HISS gives Nb$_{11}$W in Immm, No. 71 a density of states within about 0.4 eV of the Fermi level of 1.024 states/eV per atom.
HISS gives Nb$_{4}$Se$_{3}$S$_{5}$ in P3m1, No. 156 a density of states within about 0.4 eV of the Fermi level of 0.430 states/eV per atom.
PBEsol gives Ni$_{3}$Fe$_{2}$Co$_{3}$ in Pm, No. 6 (remark: doubtful: the run may have ended in a false, metastable or unconverged electronic or spin state) a density of states within about 0.4 eV of the Fermi level of 1.457 states/eV per atom, a spin polarisation near the Fermi level of -16.16 % and a largest spin moment on one atom of 1.944 μB.
PBEsol predicts that Zr$_{3}$Co$_{3}$Zn$_{2}$Hg in Amm2, No. 38 (-4.5% biaxial strain parallel to (001)) has a density of states within about 0.4 eV of the Fermi level of 0.803 states/eV per atom, a spin polarisation near the Fermi level of -1.32 %, a largest spin moment on one atom of 0.269 μB, an energy relative to the unstrained cell of 34.20 meV/atom and a mean in-plane stress, positive in tension of -7.849 GPa.
PBEsol gives Cu$_{3}$Te$_{6}$BrCl$_{2}$ in P1, No. 1 (in the Au$_{3}$Te$_{6}$BrCl$_{2}$ lattice) a density of states within about 0.4 eV of the Fermi level of 0.275 states/eV per atom.
r2SCAN gives RhCo$_{2}$Ni$_{9}$ in P4/mmm, No. 123 a density of states within about 0.4 eV of the Fermi level of 1.090 states/eV per atom, a spin polarisation near the Fermi level of -71.33 % and a largest spin moment on one atom of 2.003 μB.
rev-vdW-DF2 predicts that PdCrSe$_{4}$ in P2/m, No. 10 (alternating spin-up and spin-down (001) planes) has a density of states within about 0.4 eV of the Fermi level of 0.511 states/eV per atom, a largest spin moment on one atom of 2.601 μB and an energy relative to the ferromagnetic start of 1.99 meV per Cr atom.
TPSS gives Nb$_{6}$MoPd in Cmmm, No. 65 a density of states within about 0.4 eV of the Fermi level of 0.843 states/eV per atom.